Computed values

crystal, symmetry, theory, V/N [Å^3/atom]
MgTiN2, R-3m, MS1, 10